chalcopyrite GaAlAs2 in I-42d, (110) surface, 14.0 Å film | WC (remark: doubtful: it includes the strain energy of another functional's geometry) | surface energy 0.76 J m-2
TlCoBiCl6(11-20) slab in P312, #149, 13.4 Å film | r2SCAN+rVV10 (remark: doubtful: it includes the strain energy of another functional's geometry) | surface energy 0.22 J m-2
LaAu2ZnGa2 in P-3m1, (10-10) surface, 11.4 Å film | PET-MAD-S 1.6 (machine-learned potential) | surface energy 1.09 J m-2
CoCu2Al4 in Cm, (010) surface, 5.5 Å film | DFT-PBEsol | surface energy 1.73 J m-2
La6PS5 in C2/m, (010) surface, 6.2 Å film | PET-MAD-S 1.6 (machine-learned potential) | surface energy 1.10 J m-2
W2B3(100) slab in Imm2, #44, 4.5 Å film | DFT-HSE06 (remark: doubtful: it includes the strain energy of another functional's geometry) | surface energy 3.81 J m-2
ScInSe2(11-20) slab in R3m, #160, 9.6 Å film | DFT-HSE06 | surface energy 0.47 J m-2
MoSi2-type Au2Al(101) slab in I4/mmm, #139, 12.4 Å film | DFT-HSE06 (remark: doubtful: it includes the strain energy of another functional's geometry) | surface energy 1.20 J m-2
HgAsP(11-20) slab in R3m, #160, 7.0 Å film | optB88-vdW (remark: doubtful: it includes the strain energy of another functional's geometry) | surface energy 0.68 J m-2
V5Cr4Zn(101) slab in P4/mmm, #123, 8.6 Å film | DFT (LDA) (remark: doubtful: it includes the strain energy of another functional's geometry) | surface energy 3.35 J m-2
CaNbIr2Al(100) slab in I-4m2, #119, 6.2 Å film | SevenNet-0 (machine-learned potential) | surface energy 1.37 J m-2
HgZnSe2(100) slab in Pna21, #33, 14.3 Å film | DFT-r2SCAN | surface energy 0.25 J m-2
LiTlZnSe2 in C2/m, (010) surface, 8.3 Å film | MACE-MPA-0 (machine-learned potential) | surface energy 0.27 J m-2
RuAsSe(100) slab in P21, #4, 11.2 Å film | DFT-HSE06 (remark: doubtful: it includes the strain energy of another functional's geometry) | surface energy 1.00 J m-2
1T-palladium diselenide(11-20) slab, 9.4 Å film | DFT (LDA) (remark: doubtful: it includes the strain energy of another functional's geometry) | surface energy 0.82 J m-2
silver thioaluminate (AgAlS2) in Pna21, #33, (010) face, 11.8 Å film | DFT-PBEsol | surface energy 0.49 J m-2
Li4BaBi2(10-10) slab in R-3m, #166, 4.2 Å film | r2SCAN+D3(BJ) (remark: doubtful: the cells may differ in a second way, such as a distortion that only some of them made, so their differences needn't come from the stated change) | surface energy 0.74 J m-2
Hf4CuZn(110) slab in P4/mmm, #123, 6.7 Å film | DFT-r2SCAN | surface energy 2.09 J m-2
Li2HCl(11-20) slab in R-3m, #166, 15.0 Å film | r2SCAN+D3(BJ) (remark: doubtful: it includes the strain energy of another functional's geometry) | surface energy 0.44 J m-2
Pt3CuAl6(11-20) slab in P3m1, #156, 8.4 Å film | mBEEF (remark: doubtful: it includes the strain energy of another functional's geometry) | surface energy 1.53 J m-2
Hf2Al(100) slab in I4/mcm, #140, 16.9 Å film | DFT-PBEsol | surface energy 2.18 J m-2
Cs2BiF6(111) slab in Fm-3m, #225, 10.7 Å film | DFT-r2SCAN | surface energy 0.07 J m-2
CaZnP(001) slab in C2/m, #12, 12.5 Å film | DFT-HSE06 (remark: doubtful: it includes the strain energy of another functional's geometry) | surface energy 0.52 J m-2
Be3ZnO4 in I-42m, (100) surface, 10.0 Å film | DFT-HSE06 | surface energy 3.13 J m-2
MgZn2Te3 in I-4m2, (100) surface, 8.7 Å film | MACE-MPA-0+D3(BJ) (machine-learned potential) | surface energy 0.41 J m-2
Ti3Ir(110) slab in Fm-3m, #225, 8.8 Å film | DFT-PBEsol | surface energy 2.22 J m-2
nickel (Ni), (111) face, 6.0 Å film | DFT-PBEsol | surface energy 2.30 J m-2 [experiment: Ni (Fm-3m): mean surface energy = 1.81 J/m² (solid-vapor, at the melting point)]
ScHf4Rh5(101) slab in P4/mmm, #123, 12.6 Å film | r2SCAN+D3(BJ) (remark: doubtful: it includes the strain energy of another functional's geometry) | surface energy 2.62 J m-2
Ti2WAl(110) slab in Fm-3m, #225, 6.7 Å film | DFT-PBEsol | surface energy 2.36 J m-2
WNi2(10-10) slab in P6/mmm, #191, 3.5 Å film | PBEsol+SOC | surface energy 3.10 J m-2
RbScTe2(11-20) slab in R-3m, #166, 4.3 Å film | DFT-r2SCAN | surface energy 0.24 J m-2
trilead tetraoxide (Pb3O4) in Pbam, #55, (100) face, 17.0 Å film | DFT-HSE06 | surface energy 0.23 J m-2